First-principles data

With r2SCAN+SOC, we obtain for a gold-on-silver substitution (AuAg) in Ni₄AgIn (space group F4̄3m) (on 1 of 4 sublattice sites) (remark: not the ground state; doubtful) an energy of substitution of -0.23 eV.
With DFT-r2SCAN, we obtain for a neutral vacancy on the tungsten sublattice (VW) (site 2 of 2) in NbWCN (space group Cm) (24-atom simulation cell) a density of states N(E) averaged over approximately EF ± 0.4 eV of 0.282 states/eV per atom.
Calculations on Sr2HfS4 (space group Pbam) with HSE12s+SOC yield an electron band mass of 0.56 m_0.
Calculations on neutral silicon on the molybdenum site (SiMo) in WMoGe₂Si₂ (space group P4/mmm) (24-atom simulation cell) with DFT-r2SCAN yield a density of states N(E) averaged over approximately EF ± 0.4 eV of 0.294 states/eV per atom.
Calculations on VRh₂ (100) (space group Pnma) (10.3 Å thick) with DFT-PBEsol yield a WF of 4.53 eV.
With OFR2, we obtain for a neutral Zr vacancy in Zr4IrGa (space group P4/mcc) (24-atom cell, from the pure elements) (remark: doubtful: it includes the strain energy of another functional's geometry) a defect formation enthalpy ΔHf of 3.01 eV.
Calculations on a neutral Pb vacancy in Pb2HfRuO6 (space group I4/m) (30-atom cell, from the pure elements) with SevenNet-0 (machine-learned potential) yield a defect formation enthalpy ΔHf of 0.98 eV.
With DFT-r2SCAN, we obtain for Y₃ScAg₂ (101) (space group P4/mmm) (6.8 Å thick) a nearest-neighbor distance averaged over all atoms of 3.056 Å, a film thickness t from the outermost nuclear positions of 5.505 Å and a minimum interatomic distance of 2.993 Å.
Calculations on FePt5 (space group P4/mmm) with DFT-r2SCAN yield a net magnetic moment μ of 0.73 μB/atom.
With DFT-HSE06, we obtain for NbMnRuIr (110) (space group F4̄3m) (8.7 Å thick) a density of states N(E) averaged over approximately EF ± 0.2 eV of 0.471 states/eV per atom, a spin polarization near EF of -5.19 % and a maximum atom-resolved spin moment of 4.372 μB.
With DFT-HSE06, we obtain for the (001) surface of BaTiO3 (space group C2/c) (5.9 Å film) an E_vac − E_CBM of 1.46 eV. Experimentally, BaTiO3 (phase not stated) has an electron affinity of 3.82 eV (conduction band minimum relative to vacuum).
Calculations on PVS₄ (space group P1̄) with r2SCAN+D3(BJ) yield a density of states N(E) averaged over approximately EF ± 0.4 eV of 0.155 states/eV per atom and a maximum atom-resolved spin moment of 1.450 μB.
With DFT (LDA), we obtain for CsAuTe₂Se (100) (space group C2/c) (9.7 Å thick) an ionization potential of 4.56 eV.
Calculations on PtPdTe₃Se (space group P3m1) with rVV10 yield a density of states N(E) averaged over approximately EF ± 0.2 eV of 0.531 states/eV per atom.
Calculations on a gold-on-cobalt substitution (AuCo) (next to 8 Co and 4 Ni) in Co₅Ni₄ (space group I4/mmm) (on 1 of 15 sublattice sites) with DFT-PBEsol yield a lattice parameter along the a axis of 7.404 Å, a length of lattice vector c of 3.494 Å, a mean distance between the dopant and its 12 nearest neighbours of 2.532 Å and a ΔV/V (per-atom volumes) of 2.559 %.
Calculations on Fe₅Ni₇ (100) (space group C2/m) (10.5 Å thick) with DFT-r2SCAN yield a WF of 4.61 eV.
Calculations on a titanium-on-cadmium substitution (TiCd) in cubic CdSe (space group F4̄3m) (on 1 of 16 sublattice sites) with r2SCAN+rVV10 yield a net μ_spin per cell of 1.926 μB and a maximum atom-resolved spin moment of 1.513 μB.
With HSE12s, we obtain for Bi₃SbSe₆ (010) (space group P2₁/m) (4.1 Å thick) an E_vac − E_CBM of 3.64 eV.
Calculations on Hf₅NbB₄ (space group P4/m) with HISS yield a calculated band gap of 0.00 eV.
Calculations on the (010) surface of SrZn2F6 (space group C2/m) (6.0 Å film) with DFT (LDA) yield an E_vac − E_CBM of 2.48 eV.
Calculations on Pt5Sn (space group Cmmm) with HSE03 yield a density of states N(E) averaged over approximately EF ± 0.4 eV of 0.652 states/eV per atom.
Calculations on Sn₄Ge₄SeSTe₆ (space group Cm) with r2SCAN+rVV10 yield a V/N of 28.7 Å^3/atom.
With DFT-PBEsol, we obtain for Zn₂Ga₂Al₃ (100) (space group C2/m) (17.1 Å thick) a density of states N(E) averaged over approximately EF ± 0.2 eV of 0.365 states/eV per atom.
Calculations on a neutral Mo vacancy (site 2 of 2) in Mo2IrRh (space group Pmm2) (32-atom cell) with r2SCAN+SOC yield a density of states N(E) averaged over approximately EF ± 0.4 eV of 0.815 states/eV per atom.